Task: estimate the HSE06 on r²SCAN geometries result for an O atom (bonded to 1 In and 2 Ga; 2.64 Å from the defect) at an O vacancy holding one H (charge -1; as H on metal; the missing O was bonded to 2 In and 2 Ga; nearest metals Ga at 2.1 Å, In at 2.4 Å, Ga at 2.4 Å, In at 2.8 Å and In at 3.2 Å) in amorphous InGaZnO4 cooled from the melt at 270 K/ps (remark: such values missed their lab check; a learned potential made the glass; it may ionize in a larger cell; metals trap two of the electrons, and in HSE06 such forms are almost never as stable as charge +1; includes a lasting rearrangement of the glass).
Answer: quadrupole coupling C_Q of ¹⁷O 5.25 MHz

Task: estimate the DD-PBE0 on HSE06 geometries result for Co on Zn's site in wurtzite ZnO in P63mc (charge +1, spin 2, about Cs symmetry, nucleus: Zn with 4 O at 1.96 to 2.02 Å, 3.24 Å from the atom with the most spin).
Answer: quadrupole coupling eQVzz/h of ⁶⁷Zn 11.0 MHz and net spin on the atom (in its Voronoi cell) 0.005 electrons